crystal, symmetry, method, result
Sn4Mn (001), I4/mmm, RPBE, E_ad of H using RPBE 0.36 eV; RPBE adsorption energy of OH 0.32 eV; relative adsorption energy E_ad(H) − E_ad(OH) at the RPBE level 0.04 eV
AlSr3Sb3, Cmce, r2SCAN+rVV10, donor level depth E_C − E_D (hydrogenic model) 28.8 meV; orbit radius of a donor electron in the hydrogenic model 16.0 Å; static permittivity ε_s in the screened Coulomb potential of a point charge 15.7